Calculated properties

r2SCAN meta-GGA predicts that cubic MnRuTe (space group #216) has a net moment of 1.03 μB per atom.
r2SCAN meta-GGA predicts that Ni10Ir5OsTe32 (space group C2/m) has a net moment of 0.00 μB per atom.
r2SCAN meta-GGA predicts that YNiRh2B (space group P4/mmm) has a net moment of 0.00 μB per atom.
r2SCAN meta-GGA predicts that tetragonal Ta$_{2}$CoAu (space group #129) has a net moment of 0.00 μB per atom.
r2SCAN meta-GGA gives orthorhombic Li$_{3}$TaO$_{4}$ (space group #62) a net moment of 0.00 μB per atom.
r2SCAN+rVV10 gives tetragonal InAsS$_{4}$ (space group #82) a net moment of 0.00 μB per atom.
r2SCAN meta-GGA gives cubic TiFe (space group #221) a net moment of 0.00 μB per atom.
r2SCAN meta-GGA gives Ca15OsO16 (space group Cmmm) a net moment of 0.00 μB per atom.